Crystal  System  measured  Method  Remark  Result
crystalline NbZrN2/amorphous Al2O3, interfacial oxygen 2 nm⁻²  -  -  r2SCAN meta-GGA  a learned potential made the glass  separated-electrode WF 4.757 eV; unrelaxed work of separation 3.598 J m⁻²
Y0.5Bi0.5Al0.5Lu0.5O3/AgNbO3 on Y0.5Bi0.5Al0.5Lu0.5O3(001)  -  -  a dielectric-dependent hybrid with spin–orbit coupling  -  barrier height for holes going from the first layer to the second layer 0.206 eV; calculated bandgap of the first layer 3.995 eV; calculated bandgap of the second layer 2.268 eV
YRh2 on α-Ga2O3(0001)  -  -  r2SCAN meta-GGA  -  specific interface energy γ_i -2.45 J m⁻²
W on amorphous Al2O3  -  -  r2SCAN meta-GGA  a learned potential made the glass; this method failed a lab check: effective work function on HfO₂  effective workfunction Φ_eff 4.024 eV
BN(0001) (P63/mmc)/CdSe(110) (F-43m) junction  -  -  r2SCAN+rVV10  -  work of separation W_sep 0.23 J m⁻²; minimum distance across the interface d_min 3.41 Å; interface dipole potential -0.22 eV
Al0.5Ga0.5P0.625Sb0.375/In0.875Al0.125As0.375P0.625 (substrate: In0.4375Ga0.5625As(001))  -  -  HSE06 with spin–orbit coupling  -  barrier height for electrons going from the first layer to the second layer -0.345 eV; barrier height for holes going from the first layer to the second layer 0.281 eV; calculated bandgap of the first layer 1.297 eV; calculated bandgap of the second layer 1.232 eV
Zr2Si/Ge(110) Schottky junction  -  -  r2SCAN with HSE06 band edges  -  n-SBH 0.56 eV; p-SBH 0.09 eV
Na3OCl(100) (Pm-3m)/AgSbF6(100) (Ia-3) junction  -  -  r2SCAN+rVV10  -  work of separation W_sep 1.02 J m⁻²; minimum distance across the interface d_min 2.04 Å; interface dipole potential -1.07 eV
AgZn/Si(111) Schottky junction  -  -  r2SCAN with HSE06 band edges  this method failed its lab check  n-SBH 0.73 eV; p-SBH 0.39 eV
NbIr3/AlN(000-1) Schottky junction  -  -  r2SCAN with HSE06 band edges  this method failed its lab check  n-SBH 2.11 eV; p-SBH 3.50 eV
Cr/CdTe(110) Schottky junction  -  Cr on CdTe: Schottky barrier for holes 0.99 eV (single crystal, p-type, stoichiometric surface, cleaved or hydrogen heat treated)  r2SCAN with HSE06 band edges  this method failed a lab check: a barrier's change between two contacts on one III–V crystal; this method failed a lab check: a barrier's change between two nitrides or other such compounds on Si or Ge  n-SBH -0.31 eV; p-SBH 1.56 eV
InGaSb2(100) (P-4m2) [zincblende (110)]/InGaO3(10-12) (P63/mmc) heterostructure  -  -  r2SCAN+rVV10 with HSE06 band edges  -  barrier height for holes going from the film to the substrate 3.49 eV; barrier height for electrons going from the substrate to the film 0.31 eV
Au(100) (Fm-3m)/Sn2S3(001) (Pnma)  -  -  r2SCAN+rVV10 with HSE06 band edges  this method failed a lab check: a barrier's change between two metals on one substrate  n-SBH 0.42 eV; p-SBH 0.80 eV
PtTe2/HfSe2 vdW heterojunction  -  -  r2SCAN+rVV10  unreliable, as it has next to no gap  interlayer adhesion energy 14.45 meV/Å^2; separation between the two sheets 3.566 Å; interface dipole energy -0.15 eV
Al on 6H-SiC(000-1)  -  Al on SiC (6H): Schottky barrier for electrons 0.25 eV (300 K, n-type, C face, I-V), Schottky barrier for holes 1.23 eV (300 K, p-type, ideality factor 2.18, I-V)  r2SCAN with HSE06 band edges  this method failed its lab check  n-SBH 1.95 eV; p-SBH 0.96 eV
HfZrO4(001) (P-1) [baddeleyite (001)]/HfO2(110) (Fm-3m) junction  -  -  r2SCAN+rVV10  -  work of separation W_sep 2.25 J m⁻²; minimum distance across the interface d_min 1.93 Å; interface dipole potential 1.56 eV
PdSb2(111) (Pa-3)/Zr2Ni(110) (I4/mcm) junction  -  -  r2SCAN+rVV10  -  work of separation W_sep 3.34 J m⁻²; minimum distance across the interface d_min 2.69 Å; V_CPD 1.19 eV
Ni(001)/SrF2(111) interface  -  -  r2SCAN+rVV10 with HSE06 band edges  -  n-SBH 3.64 eV
TaCo3/6H-SiC(0001) Schottky junction  -  -  r2SCAN with HSE06 band edges  this method failed its lab check  n-SBH 1.45 eV; p-SBH 1.46 eV
NdZn(100) (Pm-3m)/MgAl2O4(100) (Fd-3m) junction  -  -  r2SCAN+rVV10  -  minimum distance across the interface d_min 2.29 Å
AlAs(111)A (F-43m)/La2O2S(0001) (P-3m1) junction  -  -  r2SCAN+rVV10  -  work of separation W_sep 1.83 J m⁻²; minimum distance across the interface d_min 1.84 Å; interface dipole potential 1.94 eV
Cu3Hf/amorphous Al2O3  -  -  r2SCAN meta-GGA  a learned potential made the glass  separated-electrode WF 3.966 eV; unrelaxed work of separation 1.799 J m⁻²
CuAl2 on β-Ga2O3(001)  -  -  r2SCAN with HSE06 band edges  this method failed its lab check  n-SBH -0.02 eV; p-SBH 4.21 eV
ZnSnAs2(110) (I-42d)/CdSe(110) (F-43m) junction  -  -  r2SCAN+rVV10  -  ideal work of separation 1.16 J m⁻²; closest atomic contact across the interface 2.48 Å; interface dipole energy -0.11 eV
W(110) (Pm-3n)/Te(10-10) (P3121) junction  -  -  r2SCAN+rVV10  -  minimum distance across the interface d_min 2.66 Å; interface dipole potential 0.19 eV
P-43m Cu3TaS4(110) on Pnma LaFeO3(100)  -  -  r2SCAN+rVV10 with HSE06 band edges  -  barrier height for holes going from the film to the substrate 1.44 eV; barrier height for electrons going from the substrate to the film 0.63 eV
Sr(001) on Nb-ended Nb2AlC(0001) (211 MAX structure)  -  -  r2SCAN+rVV10  -  work of separation W_sep 1.85 J m⁻²; work of adhesion (limited to the metal's work of cohesion) 0.84 J m⁻²; equilibrium contact angle 0 °; separation between the metal and substrate slabs 2.96 Å
P4/nmm LaOBr(001) on Fm-3m Ag(100)  -  -  r2SCAN+rVV10  this method missed its lab check  out-of-plane static dielectric constant of the film 11.1
interfacial antimony impurity on germanium lattice sites, NiGe(010) on Ge(001)  at a coverage of 1.55 × 10¹⁴ atoms cm⁻²  -  r2SCAN meta-GGA  the reference site may not be converged; a lone dopant may differ; an idealized interface; this method failed its lab check  segregation energy from bulk Ge -0.93 eV; impurity segregation energy (interface minus bulk NiGe) -0.42 eV; impurity energy in bulk NiGe relative to bulk germanium -0.51 eV
NdGa2(10-12) (P6/mmm)/Ga2AsP(100) (P-4m2) [zincblende (110)] junction  -  -  r2SCAN+rVV10  this method failed a lab check: work of separation  work of separation W_sep 1.73 J m⁻²
TiO2(100) (P42/mnm)/WC(10-10) (P-6m2) junction  -  -  r2SCAN+rVV10  it rests on a soft mode; this method missed its lab check  out-of-plane static dielectric constant of the film 195
RuAl(110) on NaF(110) (rock salt structure)  -  -  r2SCAN+rVV10  this method failed a lab check: a work of adhesion's change between two substrates  work of separation W_sep 0.56 J m⁻²; work of adhesion (limited to the metal's work of cohesion) 0.56 J m⁻²; equilibrium contact angle 142 °